Simulation summary

[r2SCAN meta-GGA] GeRu (space group Pnma): Re(ε) at 633 nm = 8.5, imaginary dielectric function ε_2(633 nm) = 19
[r2SCAN meta-GGA] BeGd2Ir2 (space group Immm): Re(ε) at 633 nm = 3.8, imaginary dielectric function ε_2(633 nm) = 13